Calculated properties

bare Ru(0001), Cl atom (bonded to P, and to Ru of the surface; one of 2 alike) of intact adsorbed PCl3, coverage 0.99 per nm² by r²SCAN+rVV10 (remark: at best metastable, as a reacted form is lower) → d(Cl–P) 2.21 Å, length of the Cl-Ru bond to the substrate 2.51 Å, perpendicular height above the outermost heavy atom of the adsorbate-free substrate 2.5 Å